r²SCAN predicts that TaW2Nb2 (I4/mmm, No. 139) has a D(E) averaged from about 0.2 eV below to about 0.2 eV above E_F of 0.846 states/eV per atom, a Drude plasma energy ħω_p averaged over directions of 7.182 eV, an ab-plane unscreened plasma frequency of 7.580 eV, a ħω_p,c of 6.311 eV, an orientationally averaged ρλ figure of merit of 6.513 10⁻¹⁶ Ω m² and a resistivity–mean free path product in the basal plane of 5.774 10⁻¹⁶ Ω m².